DFT (LDA) run on h-BN in P63/mmc finished: theoretical bandgap = 3.45 eV; vs experimental value: band gap = 6.4 eV (hexagonal, approximate)